According to r2SCAN+rVV10, melt-quenched amorphous Se-Si (23 at.% Si, balance Se) (remark: a learned potential made the glass) has a harmonic heat capacity (100 K) of 0.226 J/(g K), a harmonic heat capacity (150 K) of 0.275 J/(g K), a harmonic heat capacity (200 K) of 0.305 J/(g K), a harmonic heat capacity (250 K) of 0.324 J/(g K), a harmonic heat capacity (300 K) of 0.336 J/(g K) and a harmonic heat capacity (400 K) of 0.350 J/(g K). At the r2SCAN+rVV10 level, melt-quenched amorphous Al-Sn-In-O (cation ratio Al:Sn:In = 40:40:20) (remark: a learned potential made the glass) shows a harmonic heat capacity (100 K) of 0.167 J/(g K), a harmonic heat capacity (150 K) of 0.262 J/(g K), a harmonic heat capacity (200 K) of 0.340 J/(g K), a harmonic heat capacity (250 K) of 0.401 J/(g K), a harmonic heat capacity (300 K) of 0.446 J/(g K) and a harmonic heat capacity (400 K) of 0.507 J/(g K). According to r2SCAN+rVV10, melt-quenched amorphous Si-La-Ti-Zr-O (cation ratio Si:La:Ti:Zr = 65:18:11:6) (remark: a learned potential made the glass) has a harmonic heat capacity (500 K) of 0.707 J/(g K) and a harmonic heat capacity (600 K) of 0.746 J/(g K). At the r2SCAN+rVV10 level, amorphous Hf93Al7 oxynitride with 50% N (remark: a learned potential made the glass) shows a harmonic heat capacity (500 K) of 0.297 J/(g K) and a harmonic heat capacity (600 K) of 0.307 J/(g K).